beta-Si3N4 (P63/m), interstitial Pt, charge -1, spin 1/2, about C3h symmetry, nucleus: N with 3 Si at 1.73 to 1.74 Å, 5.99 Å from the atom with the most spin, mean of 6 alike
functional: r²SCAN on HSE06 geometries
remark: this charge is never the stable one; in a test radical the isotropic part was over 25% off the all-electron value
isotropic ¹⁴N hyperfine coupling a: 0.87 MHz
axial ¹⁴N hyperfine coupling b (A∥ = a + 2b): 0.09 MHz